First-principles data

According to r2SCAN+rVV10 with HSE06 band edges, the orthorhombic perovskite NdScO3(001)/cubic InP(110) interface (remark: 4f levels left out) has a valence band offset ΔE_v (positive if lower in the substrate) of -2.35 eV and a conduction band offset ΔE_c (positive if lower in the substrate) of 2.39 eV.

According to r2SCAN+rVV10, P6/mmm CoSn(0001) on Pnma GeSe(100) (remark: this method failed a lab check: work of separation) has a work of separation of 2.09 J m⁻².

According to r²SCAN, Mg2CrIr5B2 in P4/mbm has a formation enthalpy of -0.47 eV per atom.

According to r²SCAN, LiCu3 in I4/mmm has a shear modulus G of 43 GPa and a modulus of elasticity of 114 GPa.

At the r2SCAN+rVV10 level, Fm-3m YH2(111) on Pmn21 Cu2CdSiS4(010) (remark: this method failed a lab check: work of separation) shows a work of separation of 1.03 J m⁻².

At the r2SCAN+rVV10 level, the orthorhombic LaRh(010)/monoclinic Y2SiO5(10-1) interface (remark: this method failed a lab check: work of separation) shows a work of separation of 1.18 J m⁻².

At the r2SCAN+rVV10 level, the tetragonal BaCu2O2(100)/layered LiNbO2(0001) interface shows a work of separation of 1.35 J m⁻², a shortest distance across the interface of 1.76 Å and an interface dipole potential step ΔV of 1.01 eV.

According to r2SCAN+rVV10, the orthorhombic WP2(010)/orthorhombic MoP2(010) interface has a work of separation of 3.50 J m⁻², a shortest distance across the interface of 2.50 Å and a contact potential across the interface of 0.108 eV.

At the r2SCAN+rVV10 with HSE06 band edges level, F-43m GaAs(110) on Pnma LaScO3(100) shows a valence band offset ΔE_v (positive if lower in the substrate) of 3.20 eV and a conduction band offset ΔE_c (positive if lower in the substrate) of -1.33 eV.

According to r2SCAN+rVV10 with HSE06 band edges, Ag(111) on BeO(10−10) (wurtzite structure) has an electron barrier height of 4.98 eV.

According to r²SCAN, Fe5CoGa2 in R3m has a calculated density of 8.29 g/cm^3, an energy relative to competing phases of 61 meV/atom, a crystal binding energy relative to isolated atoms of 4.31 eV per atom and an electronic density of states at the Fermi level N(E_F) of 0.67 per eV per atom.

At the r2SCAN+rVV10 level, P-4m2 InGaAs2(112) [zincblende (110)] on Pnma SrSnO3(001), fit 2 shows a work of separation of 1.30 J m⁻², a shortest distance across the interface of 1.95 Å and an interface dipole potential step ΔV of 1.02 eV.

According to r2SCAN+rVV10, P4mm BaTiO3(100) on Cmcm Sr3Sn2O7(100) has a work of separation of 2.94 J m⁻², a shortest distance across the interface of 1.92 Å and an interface dipole potential step ΔV of 2.43 eV.

At the r2SCAN+rVV10 level, the tetragonal Ta2Se(001)/body-centered cubic W(110) interface shows a work of separation of 1.49 J m⁻², a shortest distance across the interface of 2.49 Å and a contact potential across the interface of -1.11 eV.

According to r²SCAN, Sc4In2O9 in P-3c1 has an atomic volume of 12.0 Å3/atom.

According to r2SCAN+rVV10, the cubic SiGe(110)/hexagonal AgCoO2(10-10) interface has a work of separation of 1.67 J m⁻², a shortest distance across the interface of 1.70 Å and an interface dipole potential step ΔV of 0.106 eV.

At the r2SCAN+rVV10 with HSE06 band edges level, the rhombohedral RbNdSe2(10-14)/tetragonal BaTiO3(100) interface (remark: 4f levels left out) shows a valence band offset ΔE_v (positive if lower in the substrate) of 2.32 eV and a conduction band offset ΔE_c (positive if lower in the substrate) of 1.55 eV.

According to r²SCAN, ordered CuIn0.5Ga0.5Te2 in I-4 has an ion-clamped dielectric constant (r²SCAN) of 11.73.

According to r2SCAN+rVV10 with HSE06 band edges, Fm-3m RbI(100) on Fd-3m Si(110), fit 2 has a valence band offset ΔE_v (positive if lower in the substrate) of -1.91 eV and a conduction band offset ΔE_c (positive if lower in the substrate) of 1.58 eV.

At the r2SCAN+rVV10 level, I-42d CuAlSe2(101) on F-43m InP(110) shows a work of separation of 0.868 J m⁻², a shortest distance across the interface of 2.16 Å and an interface dipole potential step ΔV of 0.114 eV.

According to r2SCAN with HSE06 band edges, CdSe(000-1) covered by Ga (remark: this method failed a lab check: a barrier's change between two contacts on one III–V crystal; this method failed a lab check: a barrier's change between two nitrides or other such compounds on Si or Ge) has an electron barrier height of -0.216 eV and a hole barrier height of 1.63 eV.

At the HSE06+SOC level, In0.875Ga0.125As0.125P0.875/Al0.1875Ga0.8125As0.375P0.625, strained to GaAs (001) shows a conduction band offset ΔE_c (positive if lower in the first layer) of 0.366 eV, a valence band offset ΔE_v (positive if lower in the second layer) of 0.0554 eV, a calculated E_g(first layer) of 1.33 eV and a calculated E_g(second layer) of 1.76 eV.

According to r2SCAN+rVV10, the cubic Fe3O4(100)/chalcopyrite MgGeAs2(001) interface has a shortest distance across the interface of 2.04 Å and an interface dipole potential step ΔV of -1.08 eV.

According to r2SCAN+rVV10, the hexagonal Co(0001)/rhombohedral YOF(0001) interface (remark: this method failed a lab check: work of separation) has a work of separation of 0.519 J m⁻².

At the r2SCAN+rVV10 level, F-43m BP(100) on I-43d Bi4Si3O12(100) shows a shortest distance across the interface of 1.42 Å.

According to r2SCAN+rVV10 with HSE06 band edges, P63/mmc K3As(10-10) on Fm-3m K2PtCl6(111) has a valence band offset ΔE_v (positive if lower in the substrate) of 2.15 eV and a conduction band offset ΔE_c (positive if lower in the substrate) of -0.0465 eV.

According to r2SCAN+rVV10, an In(001) contact to single-layer TiS3 has an unrelaxed work of separation W_sep of 0.466 J m⁻², a sheet-to-surface distance of 3.11 Å, a WF of the contact of 4.03 eV and a vacuum level change (sheet-covered minus bare surface) of 0.920 eV.

At the r2SCAN with HSE06 band edges level, the Mg3Ti/SiO2 interface (remark: a learned potential made the glass; doubtful) shows a hole barrier height of 5.84 eV.

At the HSE level, BaB2S4 in Cc shows a calculated band gap of 3.59 eV.

At the r2SCAN+rVV10 with HSE06 band edges level, Cmc21 Ag2GeS3(110) on P42/mnm SnO2(110), fit 2 shows a valence band offset ΔE_v (positive if lower in the substrate) of 2.62 eV and a conduction band offset ΔE_c (positive if lower in the substrate) of 1.39 eV.

According to r2SCAN+rVV10, the cubic GaSb(110)/trigonal SiO2(10-10) interface, lattice match 3 has a shortest distance across the interface of 1.84 Å.

At the r2SCAN+rVV10 level, Pnma GeSe(100) on F-43m YPtSb(110) shows a work of separation of 0.964 J m⁻², a shortest distance across the interface of 2.46 Å and an interface dipole potential step ΔV of 0.368 eV.